| Compound | Symmetry | Case | Theory | Result |
|---|---|---|---|---|
| SrBi₂SnS₅ | P3m1 | - | Meep, on r2SCAN with the gap of HSE06 | wire-grid extinction ratio (ER) at λ = 365 nm 35.4 dB; WGP transmittance at 365 nm 59 % |
| TiMo₂ZnC₂ | P6₃/mmc | - | DFT-r2SCAN | E_form -0.42 eV/atom |
| PbSc3Te6 | R-3 | spin-orbit: if heavy | the bands' velocities (r2SCAN, with PBEsol's spin-orbit correction) | plasma frequency (r2SCAN, with any SOC correction) 1.97 eV |
| Cs₃GaS₃(111̄) | C2/m | - | DFT-r2SCAN | γ_surf 0.17 J m-2 |